Calculated properties

| formula | space group | functional | remark | result |
|---|---|---|---|---|
| ZnSe(110) (F-43m) on an InGaN2(100) (Pmc21) [wurtzite (11-20)] substrate, lattice match 2 | - | r2SCAN+rVV10 | - | interfacial work of separation 0.801 J/m2; minimum atom–atom distance between film and substrate 1.91 Å; interface dipole Δ 0.945 eV |
| Zn5Mn4O9 | Cmc21, no. 36 | r2SCAN meta-GGA | - | site magnetic moment (max.) 3.91 μB; spontaneous magnetization 0.00 T; energy by which FM order is favored over the best competing order -175 meV per magnetic atom |
| bilayer NbCoTe4 | - | r2SCAN+rVV10 | - | out-of-plane interlayer force constant per unit area 55.5 GPa/nm; interfacial shear stiffness 20.0 GPa/nm; interlayer gap between outermost atomic planes 2.92 Å |
| Re(0001) on Mo2C(101) (ζ-Fe2N structure) | - | r2SCAN+rVV10 | - | interfacial work of separation 4.52 J/m2; work of adhesion (limited to the metal's work of cohesion) 4.52 J/m2; contact angle 65.8 degrees; vertical distance across the interface 1.94 Å |
| 2D heterostructure WS2/PtSe2 | - | r2SCAN+rVV10 with HSE06 band edges | this method failed a lab check: barrier for holes | VBO (PtSe2 − WS2) -0.00508 eV |
| Si1−xGex (x = 0.28125)/Si1−xGex (x = 0.84375), (001) orientation, at the in-plane lattice constant of Si0.625Ge0.375 | - | HSE06 + SOC | - | CBO (Si0.15625Ge0.84375 − Si0.71875Ge0.28125) 0.323 eV; VBO (Si0.71875Ge0.28125 − Si0.15625Ge0.84375) -0.548 eV; theoretical energy gap of Si0.71875Ge0.28125 0.959 eV; theoretical energy gap of Si0.15625Ge0.84375 0.735 eV |
| RuAl(110) on LaScO3(100) (orthorhombic perovskite structure) | - | r2SCAN+rVV10 | - | vertical distance across the interface 1.44 Å |
| NiTa3N2 | P-6m2 | DFT (PBEsol) | - | formation enthalpy -0.8 eV per atom |